Formula, Case, Method, Remark, Result
"rearranged form of bare monoclinic HfO2(001), then modified (O replaced by 2 Cl: 2.8 per nm²)", "recoil ejection of Hf from the surface, kick along the outward normal to the Hf atom, which has 4 Hf-O and 2 Hf-Cl bonds to the surface and lies 3.39 Å below the highest atom, 1.06 nm² cell at 0 K", r²SCAN molecular dynamics, "not checked against measurements; may be off, as the trajectory didn't conserve energy well; it passes close to another atom", threshold recoil energy for ejection of Hf as HfCl₂O 14.8 eV
TiN(100) after 8.4 per nm² N-to-2 O replacements on the bare surface, "recoil ejection of Ti from the surface, titanium at a depth of 0.61 Å from the slab's highest atom, attached through 4 Ti–O bonds, recoiling perpendicularly outward, 0 K, 0.71 nm² cell", r²SCAN molecular dynamics, not checked against measurements; the free atom's calculated spin isn't the real one's, recoil energy at the ejection threshold 15.1 eV; recoil threshold energy normalised by the frozen-atom removal energy 1.00